Simulation summary

Zr$_{3}$Si$_{3}$N$_{8}$ (space group R3) by DFT-LDA (remark: doubtful: it includes the strain energy of another functional's geometry) => formation energy -1.7 eV/atom
Cd2Zn4S3Te3 (space group Cm) by r²SCAN+D3(BJ)-ATM (remark: doubtful: it includes the strain energy of another functional's geometry) => formation energy -0.7 eV/atom
Al$_{5}$CuS$_{8}$ (space group F$\bar{4}$3m) by PBE+D4 => formation energy -1.1 eV/atom
NiPdPtRu$_{3}$ (space group Pmm2) by GGA-PBE => formation energy 0.2 eV/atom
In$_{2}$PtLi (space group Fm$\bar{3}$m) by DFT-LDA (remark: doubtful: it includes the strain energy of another functional's geometry) => formation energy -0.6 eV/atom
AlGaInP$_{3}$ (space group P3m1) by MACE-MPA-0 (machine-learned potential) => formation energy -0.4 eV/atom
GaIn$_{3}$O$_{6}$ (space group R3) by r²SCAN+rVV10 (remark: doubtful: it includes the strain energy of another functional's geometry) => formation energy -2.0 eV/atom
W$_{4}$HfC$_{5}$ (space group P$\bar{6}$m2) by GGA-PBE (remark: doubtful: it includes the strain energy of another functional's geometry) => formation energy -0.2 eV/atom
NbTaLiKO$_{6}$ (space group R3) by SevenNet-l3i5+D3(BJ) (machine-learned potential) => formation energy -2.5 eV/atom
Sr$_{2}$Cs$_{2}$Cl$_{3}$Br$_{3}$ (space group P$\bar{4}$m2) by PET-OMAD-S (machine-learned potential) => formation energy -2.2 eV/atom
BaAlGaO3F2 (space group P-62c) by AM05 (remark: doubtful: it includes the strain energy of another functional's geometry) => formation energy -2.9 eV/atom
IrPd$_{2}$PtSi$_{4}$ (space group Pm) by DFT-LDA (remark: doubtful: it includes the strain energy of another functional's geometry) => formation energy -0.7 eV/atom
SbTiO$_{3}$ (space group R3m) by r2SCAN meta-GGA => formation energy -2.2 eV/atom
GaNaS$_{2}$ (space group I4/mcm) by PET-OMat-S (machine-learned potential) => formation energy -0.9 eV/atom
AuLi$_{3}$ (space group Fm$\bar{3}$m) by GGA-PBEsol => formation energy -0.4 eV/atom
SrMgPt6O8 (space group Pm-3) by MACE-MPA-0 (machine-learned potential) => formation energy -1.1 eV/atom
ReW$_{2}$TaS$_{8}$ (space group P2/m) by r2SCAN meta-GGA (remark: doubtful: it includes the strain energy of another functional's geometry) => formation energy -0.6 eV/atom
Fe$_{2}$SeTe (space group P$\bar{6}$m2) by MACE-MPA-0 (machine-learned potential) => formation energy 0.0 eV/atom
Zn$_{2}$Mg$_{5}$O$_{7}$ (space group C2/m) by MACE-MPA-0+D3(BJ) (machine-learned potential) => formation energy -2.6 eV/atom
MoWTe$_{4}$ (space group P2$_{1}$/m) by optB88-vdW (remark: doubtful: it includes the strain energy of another functional's geometry) => formation energy 0.0 eV/atom
ZrLi$_{4}$CO$_{6}$ (space group C2) by r2SCAN meta-GGA => formation energy -2.3 eV/atom
Hg$_{2}$SSe (space group Cm) by r²SCAN+D4 (remark: doubtful: it includes the strain energy of another functional's geometry) => formation energy -0.2 eV/atom
Ga$_{2}$CuInO$_{4}$ (space group P$\bar{6}$m2) by r2SCAN meta-GGA => formation energy -1.6 eV/atom
K2TaNbO6 (space group P4/mmm) by DFT-LDA (remark: doubtful: it includes the strain energy of another functional's geometry) => formation energy -3.0 eV/atom
Ti$_{2}$Ni (space group Fm$\bar{3}$m) by GGA-PBE => formation energy 0.1 eV/atom; vs experiment: Ti2Ni (Fd-3m): formation enthalpy = -83.68 kJ/mol (298 K)
SnSi$_{3}$C$_{2}$Ge$_{2}$ (space group Pmm2) by TPSS (remark: doubtful: it includes the strain energy of another functional's geometry) => formation energy 0.3 eV/atom
CdS (space group P6$_{3}$/mmc) by GGA-PBEsol => formation energy -0.5 eV/atom; vs experiment: CdS (hexagonal, P63mc): formation enthalpy = -161.9 kJ/mol, or -0.839 eV/atom
WTa$_{3}$Se$_{8}$ (space group Cmmm) by r2SCAN meta-GGA => formation energy -0.6 eV/atom
TiNa$_{2}$O$_{3}$ (space group Immm) by GGA-PBE (remark: doubtful: it includes the strain energy of another functional's geometry) => formation energy -2.3 eV/atom; vs experiment: TiNa2O3 (cubic, Fm-3m): formation enthalpy = -1552.7 kJ/mol (298 K)
ZrMnGa2 (space group Cmmm) by AM05 (remark: doubtful: it includes the strain energy of another functional's geometry) => formation energy -0.3 eV/atom
AlBNP (space group R3m) by PBE+D3 => formation energy -0.8 eV/atom
Mg$_{4}$NPCl$_{2}$ (space group I$\bar{4}$m2) by GGA-PBEsol => formation energy -1.0 eV/atom